Computed values

| formula | symmetry | system | method | remark | result |
|---|---|---|---|---|---|
| cubic CaF2 | - | O atom occupying a F lattice site (OF), with 12.5% oxygen | r²SCAN | - | lattice parameter along the a axis 5.457 Å; average of the 4 shortest interatomic distances from the doping site 2.382 Å; atomic volume change ΔΩ/Ω0 0.990 % |
| KAg3ZrSe4 | P-43m | - | PBEsol | - | static dielectric constant κ 6.6 |
| monoclinic W2Co3Pt4 | C2/m | - | HSE06 | doubtful: the cell isn't fully relaxed | E_f -0.26 eV per atom |
| InVO4-V | - | Cu atom occupying an In lattice site (Cu_In), sublattice concentration 1/4 | LDA | doubtful: it includes the strain energy of another functional's geometry | substitution energy 4.06 eV |
| tetragonal CsNaPo (100) | P4/nmm | 13.4-Å-thick slab | LDA | - | surface energy σ 0.37 J/m² |
| cinnabar-type HgTe | - | As atom occupying a Hg lattice site (AsHg), sublattice concentration 1/12 | PBEsol | - | substitution energy 0.92 eV |
| LiIrPb2O6 | R3 | Pt substituting for Li, 1 in 4 | PBEsol | - | N(E) within ~0.4 eV of EF 0.429 states/eV per atom |
| tetragonal MnRh2S4 | I41/amd | - | LDA | - | calculated largest eigenvalue gap in the neighborhood of the Fermi level 0.520 eV; calculated ε(lowest unoccupied) − ε(highest occupied) 0.520 eV |
| Zn3SSeTe | Imm2 | (100) surface, 6.0 Å film | HSE06 | - | surface energy σ 0.35 J/m² |
| cubic LiWF6 | Fm-3m | Ca atom occupying a Li lattice site (CaLi), sublattice concentration 1/4 | rev-vdW-DF2 | doubtful: the average over energy may be far from the value at the Fermi level itself, and can even change the other way | N(E) within ~0.4 eV of EF 0.987 states/eV per atom |
| TiNb11 | P2/m | - | PBEsol | - | atomic volume 17.4 Å³/atom |
| tetragonal Zr2TiGeO8 | I-4 | Sb atom occupying a Ge lattice site (SbGe), sublattice concentration 1/4 | r²SCAN | - | net spin magnetic moment per cell 1 Bohr magnetons; largest single-site spin moment (m_max) 0.170 Bohr magnetons |
| NiBiTe | P3m1 | Sb substituting for Bi, 1 in 9 | rev-vdW-DF2 | - | N(E) within ~0.4 eV of EF 0.522 states/eV per atom |
| hexagonal Zr9Mo4O3 | P63/mmc | Ta atom occupying a Zr lattice site (TaZr) (14-fold site), sublattice concentration 1/18 | HSE06 | - | substitution energy 0.70 eV |
| cubic Ni6Zn2C | Fm-3m | Ag atom occupying a Zn lattice site (AgZn), sublattice concentration 1/8 | PBEsol | doubtful | N(E) within ~0.4 eV of EF 0.649 states/eV per atom |
| beta-NiC2O4 | - | neutral C vacancy defect (VC), 28-atom simulation cell | LDA | not the ground state | net spin magnetic moment per cell 8 Bohr magnetons; largest single-site spin moment (m_max) 1.587 Bohr magnetons |